Calculated properties

| Crystal | Space group | System | Method | Remark | Result |
|---|---|---|---|---|---|
| h-BN-like Al$_{0.67}$Sc$_{0.33}$N with 16.7% La substitution on the cation sublattice, layers constrained to be planar | - | ε$_{xx}$ = ε$_{yy}$ = +3% referred to the wurtzite phase's (0001) plane, one SQS realization, Al$_{24}$Sc$_{16}$La$_8$N$_{48}$ | HSE06 on r²SCAN+rVV10 geometries | not checked against measurements | total energy relative to the wurtzite-structure film 145.2 meV per formula unit |
| Al(CH$_3$)$_2$* fragmentation step giving Al(CH$_3$)* + CH$_3$* on an Mo(321) slab | - | - | harmonic transition-state theory on rev-vdW-DF2 | this method missed its lab check on barriers | log₁₀ of the forward rate constant k$_f$ (s⁻¹) at 200 °C 12.5; log₁₀ of the forward rate constant k$_f$ (s⁻¹) at 300 °C 12.6; log₁₀ of the forward rate constant k$_f$ (s⁻¹) at 400 °C 12.7; log10 of the reverse rate constant in s⁻¹ at 300 °C, per site at unit coverages 7.5 |
| ZnO (space group P63mc) doped with 2.6×10²¹ cm⁻³ H (6.25% of the O sublattice) | - | neutral impurities periodically arranged on sites of 3m symmetry, undoped crystal's r2SCAN cell dimensions, no spin-orbit interaction | r2SCAN | the same calculation in HSE06 missed its lab check; another form is close in energy, and other methods may prefer it | electron optical mass parallel to c for the rigid-band host at equal carrier concentration 0.570 mₑ; in-plane (⊥ c) electron optical mass for the rigid-band host at equal carrier concentration 0.592 mₑ |
| amorphous organosilicate dielectric (SiCOH) averaging 0.67 methyl groups per silicon atom (simulated as Si$_{27}$C$_{18}$O$_{45}$H$_{54}$) | - | reaction Si-O + HF → Si-F + H-O of one molecule with one Si-O bond, scissile bond of 1.64 Å chosen to give a low-energy transition structure, attacked Si center bearing 3 O and 1 C, departing O 2-fold coordinated by Si with a bond angle of 127° | PBE0-D3(BJ) on r²SCAN+rVV10 geometries | not checked against measurements; the glass is a bond-switching model | relative energy ΔE of the reactant complex (free gas + empty glass = 0) -0.38 eV |
| adsorbate-free Ir (111) facet | - | surface Ir atom (bonded to H and 9 Ir; level with the adsorbate-free surface's top heavy atom; one of 2 alike) beside reacted SiHMe3 (split into C3H9Si (on Ir) and H (on Ir)), surface coverage 0.98 nm⁻² | RPBE ΔSCF on r²SCAN+rVV10 geometries | its lab check passed, but had no case like this; other products may be lower | Ir 4f7/2 core-electron binding energy (CEBE) from E$_F$ on a scale anchored to one measured line 60.32 eV; E$_B$(Ir 4f7/2) − E$_B$(substrate Ir 4f7/2) -0.49 eV |
| joint attack of aqueous HF and H$_3$O⁺ on cluster-modeled low-k organosilicate (Si(CH$_3$)(OH)$_2$-OH) with Si-O bond rupture | - | 3 extra explicit H2O, [preassociated etchant] = 1 M, associative alternative to the lowest-energy path found | ωB97M-V/C-PCM//B3LYP-D4 | this method missed its lab check | ΔG‡(25 °C, largest rise from reactants or any earlier minimum) 72.2 kJ/mol |
| the reaction Mo(HBr)(NH)Br2* → Mo(NH)Br2* + HBr* on Mo/N-terminated β-Mo2N(001) | - | - | rev-vdW-DF2 | this method puts whole depositions too far uphill | reaction energy with each species adsorbed separately -0.16 eV |
| bare monoclinic HfO2(001) | - | O atom (in ClMoO2; bonded to Mo, and to Hf of the surface) of reacted MoO2Cl2 (split into ClMoO2 (on Hf and O) and Cl (on Hf)), coverage 0.95 per nm² | r²SCAN on r²SCAN+rVV10 geometries | the surface is metastable, as it has a lower form; other products may be lower | initial-state Bader charge of O (no core hole) -1.08 e; Bader charge of O with the core hole (hole charge included) -0.68 e; extra electrons in the adsorbate's Bader volumes with the core hole relative to the ground state (overestimate of charge transfer) 0.41 |
| 3-atom W nanocluster on Ru(0001) with O occupying 25% of the hcp hollows in a (2×2) superstructure | - | lowest energy found, reactions with the surface allowed | r²SCAN+rVV10 | this method missed its lab check; it reacts with the surface, and a lower structure may well be missing; the slab's magnetism may be an artefact | energy released per atom when isolated adatoms aggregate into the cluster (positive if exothermic) 1.01 eV; energy per atom above the bulk-metal reference -0.27 eV; mean adsorption energy per atom relative to free atoms (positive = exothermic) 8.62 eV |
| α-quartz silica | - | point defect Mg$_{Si}$, charge -1, spin 1/2, about C1 symmetry, nucleus: Si with 4 O at 1.60 to 1.65 Å, 1.65 Å from the atom with the most spin | HSE06 | HSE06, which gave the structure, may spread the hole too far; the isotropic part lacks core polarization | weakest principal silicon-29 hyperfine coupling 32.4 MHz; ²⁹Si A-tensor principal component of second-largest magnitude 35.6 MHz; ²⁹Si A-tensor eigenvalue of greatest magnitude 35.9 MHz |
| diamond cubic silicon | - | nearest-neighbor Co$_{i}$–Al$_{Si}$ pair, charge 0, spin 1, about C3v symmetry, nucleus: Si with 4 Si at 2.35 to 2.36 Å, 4.48 Å from the atom with the most spin, mean of 6 alike | HSE06 | the isotropic part lacks core polarization | isotropic HFCC of ²⁹Si -4.71 MHz; ²⁹Si dipolar hyperfine coupling T (A∥ = a$_{iso}$ + 2T) -0.47 MHz |
| the aqueous oxidation of the Si-Sn bond of Si(OH)3-SnH3 (a cluster model of SiGeSn) by H2O2 | - | 3 further explicit waters, etchant at 1 mol/L, multistep oxidation | PBE0-D3(BJ)/SMD//B3LYP-D4 | this method missed its lab check | ΔG of the reactant complex vs. separated reactants (25 °C) 18.2 kJ/mol; G(first intermediate, adduct) − G(separated reactants) at 25 °C 57.5 kJ/mol; ΔG(separated reactants → TS2) for Si–Sn bond cleavage with transfer of hydrogen at 25 °C 62.9 kJ/mol; Gibbs energy of the 2nd intermediate with respect to the infinitely separated reactants at 25 °C (bond ruptured, new group attached to the centre) 31.1 kJ/mol; Gibbs energy of the third transition state relative to the separated reactants (Sn-O forms, O-O breaks and H transfer, 25 °C) 60.3 kJ/mol; G$_{rel}$ of the product complex (25 °C, reference: infinitely separated reactants) -442.0 kJ/mol |
| non-crystalline InGaZnO$_4$ | - | In atom (neighbours O at 2.09, 2.12, 2.13, 2.18 and 2.27 Å; nearest metal Ga at 3.06 Å; 4.82 Å from the defect) at an O vacancy (charge +1; the missing O was bonded to 3 In and 1 Zn; nearest metals In at 1.8 Å, Zn at 1.9 Å, In at 2.5 Å, In at 2.6 Å and Ga at 3.5 Å) | LAK on r²SCAN geometries | a learned potential made the glass; this form is never the stable one in HSE06 | s-like net spin within the atom's PAW radius 0.001 electrons; atomic p spin population (PAW sphere) 0.001 electrons; n$_d$↑ − n$_d$↓ in the atom's PAW sphere 0.001 electrons |
| α-AlF$_3$(01$\bar{1}$2) with one extra AlF$_3$ formula unit | - | reaction Al* + PMe3(g) → Al(PMe3)* at the added Al atom (originally bonded to 5 F), 1.92 nm² supercell | RPBE//r²SCAN+rVV10 | not checked against measurements; a state may be metastable | ΔE$_{uptake}$ of the ligand -0.30 eV |
| gas-phase DEA reaction WSF$_3$ + e⁻ → WF$_3$ + S⁻ | - | - | CCSD(T)//ωB97X-D3(BJ) | not checked against measurements; some of this molecule's thresholds have a large triples correction; a ground state's spin is unsure | thermochemical threshold at 0 K 2.88 eV |
| gaseous tin dichloride (SnCl2) | - | Sn atom (bonded to 2 Cl), molecule in vacuo | PBEsol ΔSCF on r²SCAN+rVV10 geometries | - | core-level Sn 3d5/2 binding-energy shift (relative to Sn bonded to 4 C in gaseous SnMe4) 2.86 eV |
| wurtzite Al$_{0.75}$Sc$_{0.25}$N doped with 16.7% Gd on the cation sites | - | zero pressure, one Al$_{28}$Sc$_{12}$Gd$_8$N$_{48}$ SQS, single-domain state | r2SCAN | not checked against measurements | piezoelectric coefficient e$_{33}$ 2.26 C/m²; piezoelectric coefficient e$_{31}$ -0.69 C/m²; piezoelectric coefficient e$_{15}$ -0.31 C/m²; piezoelectric modulus e$_{31}$,f of a laterally clamped film -2.05 C/m² |
| aqueous equilibrium [Si(C2H3O2)(OH)4]⁻ ⇌ [SiO2(C2H3O2)(OH)]²⁻ + H2O + H⁺ | - | ligand, in any protonation state: acetate | DLPNO-CCSD(T)/CBS//B3LYP-D4 plus ωB97M-V/SMD solvation with no outer waters and a literature proton hydration energy | the same calculation in ωB97M-V/SMD missed its lab check; the method's mean absolute error on like measurements is 4.4 log units | pK_a at 25 °C 25.4 |
| ordered Ge$_{0.25}$Si$_{0.75}$ | P$\bar{4}$m2, No. 115 | point defect Ir$_{Si}$, at the 1c lattice site of an ordered alloy, surrounded by 4 silicon atoms averaging 2.36 Å from the site | r²SCAN with HSE06 band edges | this method missed its lab check on levels | zero-phonon transition energy for hole capture by the q = 0 defect 0.52 eV |
| the gas-phase reaction W(OMe)5 → WH(OMe)4 + HCHO | - | - | transition-state theory on PBE0-D3(BJ) | not checked against measurements; the saddle lies below the separated products; the functionals disagree widely | log10 of the HPL rate constant k∞ in s⁻¹ at 200 °C -7.7; log10 of the HPL rate constant k∞ in s⁻¹ at 300 °C -4.1; log10 of the HPL rate constant k∞ in s⁻¹ at 400 °C -1.6 |
| O vacancy with added H near the amorphous Al$_2$O$_3$/amorphous InGaZn$_4$O$_7$ interface | - | in the amorphous Al$_2$O$_3$, 1.9 Å away from interface 1 | r2SCAN | one site in one model; a lower structure may be missing; the passivant doesn't stay bonded at the defect; not checked against measurements | dissociation energy for release of a free H atom, E$_F$ = E$_{VBM}$ of a-InGaZn$_4$O$_7$ 4.02 eV; detachment energy of hydrogen as a free atom when the Fermi level lies at midgap of amorphous InGaZn$_4$O$_7$ 3.36 eV; binding energy with respect to atomic H (positive = exothermic binding) at E$_F$ = E$_C$ of amorphous InGaZn$_4$O$_7$ 2.70 eV |
| β-Si$_3$N$_4$ (0001) surface with NH$_2$ and NH densities of 6.0 and 6.0 nm⁻², respectively | - | reaction N-H* + HfCp(NMe2)3 → N-Hf(NMe2)3* + CpH (first ligand exchange), 1.50 nm² supercell | transition-state theory on ωB97M-V//r²SCAN+rVV10 | r2SCAN+rVV10 missed its lab check on barriers; a higher saddle may lie on the way | log10 of the rate constant in s⁻¹ from the adsorbed state at 100 °C -16.3; log10 of the rate constant in s⁻¹ from the adsorbed state at 200 °C -10.1; log10 of the rate constant in s⁻¹ from the adsorbed state at 300 °C -6.1; log10 of the rate constant in s⁻¹ from the adsorbed state at 400 °C -3.2 |
| tantalum carbide | Fm$\bar{3}$m, No. 225 | vacancy-assisted Al migration, C-site substitutional–vacancy pair, vacancy also on the C site | optB86b-vdW on r²SCAN geometries | not checked against measurements | E$_b$(solute–vacancy), with E$_b$ > 0 for attraction 0.16 eV |
| a-In-Zn-O (cation ratio In:Zn = 1:2) | - | O atom (bonded to 2 In and 2 Zn; 2.43 Å from the defect) at an O vacancy (charge +2; the missing O was bonded to 3 In and 2 Zn; nearest metals Zn at 2.2 Å, In at 2.4 Å, In at 2.4 Å, Zn at 2.4 Å and In at 2.6 Å) | HSE06 on r²SCAN geometries | such values missed their lab check; a learned potential made the glass | ¹⁷O quadrupole coupling constant (C_Q) -1.75 MHz |